Calculated properties

With SevenNet-0 (machine-learned potential), we obtain for monoclinic Zr2TiRuN4 in P21/m, #11 a ΔH_f of -1.15 eV/atom.

With HSE06, we obtain for orthorhombic PbCd4Te5 in Imm2, #44 a ΔH_f of -0.51 eV/atom.

With LDA, we obtain for monoclinic PtTa2S4Se2 in C2/m, #12 a ΔH_f of -1.01 eV/atom.

With PBEsol, we obtain for tetragonal Cu3AlTe4 in I-42m, #121 a ΔH_f of -0.15 eV/atom.

With PBEsol, we obtain for monoclinic BaMgAu2Zn in C2, #5 a ΔH_f of -0.54 eV/atom.

Calculations on a sheet of Li2TeI6 in R-3 (1 layer) with rVV10 yield a ΔH_f of -0.89 eV/atom.

With HSE06, we obtain for LiLuTe2 in R-3m a ΔH_f of -1.46 eV/atom.

Calculations on CoPd2 in I4/mmm with MACE-MPA-0 (machine-learned potential) yield a ΔH_f of -0.01 eV/atom.

With MACE-MPA-0 (machine-learned potential), we obtain for V4Ni2Pd in Cmmm a ΔH_f of -0.10 eV/atom.

Calculations on monoclinic Al5GaP2As4 in C2, #5 with r2SCAN yield a ΔH_f of -0.25 eV/atom.

With PBEsol+D3, we obtain for tetragonal BeCdSi2P4 in I-4, #82 a ΔH_f of -0.29 eV/atom.

With MACE-MPA-0 (machine-learned potential), we obtain for tetragonal Mn2Fe2NiPd2 in I4mm, #107 a ΔH_f of 0.00 eV/atom.